Calculated properties

compound; space group; functional; remark; result
In2STe2; I41md; BEEF-vdW; doubtful: it includes the strain energy of another functional's geometry; formation energy -0.3 eV per atom
hafnium titanium silicide HfTiSi; No. 139; hybrid DFT (HSE06); -; density of states within about 0.2 eV of the Fermi level 0.713 states/eV per atom
B1 Ga3 P4; No. 115; optB88-vdW; without LO-TO splitting; highest zone-center phonon 622 cm⁻¹
CdHg2Zn3Te6; P3m1; DFT (PBEsol); without LO-TO splitting; highest zone-center phonon 188 cm⁻¹
intermetallic TaV7W2Cr2; No. 107; rVV10; doubtful: it includes the strain energy of another functional's geometry; energy of mixing from Ta4WCr and V4WCr in the P4/mmm structure 14.68 meV/atom
intermetallic ZrIrBi; No. 216; TASK; -; electron effective mass 0.07 electron masses
cesium strontium lead selenide Cs2SrPb2Se4; No. 12; DFT (PBEsol); -; electron effective mass 0.34 electron masses
alpha-KHF2; I4/mcm; DFT (PBEsol); -; electron effective mass 0.56 electron masses